## tetragonal SnO2 (P42/mnm) with 2.08% of the O atoms replaced by H (1.1×10²¹ cm⁻³), periodic charge-neutral doping, pristine r2SCAN lattice constants, SOC not included
TASK on r2SCAN geometries results
remark: the same calculation in HSE06 missed its lab check
theoretical energy gap change due to doping, between the band edges of host character: 0.222 eV

## C-doped InP (F-43m, 6.25% of In sites substituted, 1.2×10²¹ cm⁻³), periodic array of neutral dopants, at the undoped r2SCAN+rVV10 lattice, site symmetry 3m, no spin-orbit coupling
DFT (r2SCAN) results
remark: not checked against measurements; another form is close in energy, and other methods may prefer it; other states lie between the host-like edges
theoretical energy gap change due to doping, between the band edges of host character: -0.424 eV

## Sc-doped ZnO (P63mc, 6.25% of Zn sites substituted, 2.6×10²¹ cm⁻³), periodic charge-neutral doping, pristine r2SCAN lattice constants, SOC not included
TASK on r2SCAN geometries results
remark: the same calculation in HSE06 missed its lab check
theoretical energy gap change due to doping, between the band edges of host character: -0.047 eV

## GaAs (F-43m) with Ge on 3.7% of the As sites (8.1×10²⁰ cm⁻³), periodic array of neutral dopants, at the undoped r2SCAN lattice, no spin-orbit coupling
DFT (r2SCAN) results
remark: the same calculation in HSE06 missed its lab check
theoretical energy gap change due to doping, between the band edges of host character: -0.082 eV

## P-4m2 Si3Ge doped with 1.5×10²¹ cm⁻³ Te (12.5% of the Ge sites), ordered alloy, periodically repeated neutral dopants, lattice constants fixed at the undoped r2SCAN values, no SOC
DFT (r2SCAN) results
remark: the same calculation in HSE06 missed its lab check
theoretical energy gap change due to doping, between the band edges of host character: -0.353 eV

## F-43m SiGe containing 3.7×10²⁰ cm⁻³ of B_Ge defects (1.56% of Ge sites), ordered alloy, periodically repeated neutral dopants, lattice constants fixed at the undoped r2SCAN values, no SOC
TASK on r2SCAN geometries results
remark: the same calculation in HSE06 missed its lab check
theoretical energy gap change due to doping, between the band edges of host character: -0.015 eV

## InGaZnO4 (R3m) with Be on 11.1% of the Zn sites (1.4×10²¹ cm⁻³), crystal with Ga and Zn in separate layers, periodic array of neutral dopants, at the undoped r2SCAN lattice, no spin-orbit coupling
HSE06 on r2SCAN geometries results
remark: this method missed its lab check
theoretical energy gap change due to doping, between the band edges of host character: 0.051 eV

## F-43m InAs containing 2.8×10²⁰ cm⁻³ of Zn_In defects (1.56% of In sites), ordered neutral dopants, r2SCAN+rVV10 lattice parameters of the pristine host, spin-orbit coupling neglected
TASK on r2SCAN geometries results
remark: the same calculation in HSE06 missed its lab check
theoretical energy gap change due to doping, between the band edges of host character: -0.004 eV

## tetragonal SnO2 (P42/mnm) with 4.17% of the Sn atoms replaced by As (1.1×10²¹ cm⁻³), periodic charge-neutral doping, pristine r2SCAN lattice constants, SOC not included
HSE06 on r2SCAN geometries results
remark: this method missed its lab check
theoretical energy gap change due to doping, between the band edges of host character: -0.437 eV